Computed values

Crystal  System  Theory  Remark  Segregation energy ΔE_seg from a bulk Mo substitutional site (negative if bound) [eV]
bcc Mo symmetric tilt Σ9 (221)/[11̄0] GB with Pd solute  substituted for Mo where the boundary is most open, one solute atom per 0.89 nm² of grain boundary  r2SCAN meta-GGA  this method missed its lab check  -0.83
Sc at the Mo(110)/TiN(111) coincidence interface with N-terminated TiN  substituting on the most compressed Mo site, one solute atom per 0.98 nm², matched at 14:13 surface cells, rotated by 0.8°, TiN strained by 0.2% and -2.7%  r2SCAN meta-GGA  not checked against measurements; an idealized interface, with no sites tried inside the TiN  -1.73